monoclinic HfO2 (P21/c, #14), (Vac_Hf + Si_Hf) complex, defect charge -3, electron spin 1/2, point symmetry ~C1; r2SCAN on HSE06 geometries; spin population summed over all Hf atoms: -0.03 electrons; spin population summed over all O atoms: 1.03 electrons; spin population summed over all Si atoms: 0.00 electrons